low-density a-InGaZnO4 (ρ = 4.75 g/cm³), In atom (neighbours O at 2.08, 2.08, 2.13, 2.15 and 2.52 Å; nearest metal Ga at 3.14 Å; 2.33 Å from the defect) at an O vacancy (charge +1; the missing O was bonded to 2 In and 1 Ga; nearest metals Ga at 1.7 Å, In at 2.3 Å, In at 2.3 Å, Ga at 3.3 Å and Zn at 3.3 Å)
functional: LAK on r2SCAN geometries
remark: not checked against measurements; a learned potential made the glass; the isotropic part lacks core polarization; this form is never the stable one in HSE06
isotropic hyperfine constant A_iso of ¹¹⁵In: 299 MHz
principal ¹¹⁵In hyperfine coupling constant of least magnitude: 293 MHz
¹¹⁵In A-tensor principal value (middle by absolute value): 295 MHz
principal value of A(¹¹⁵In) with the largest magnitude: 310 MHz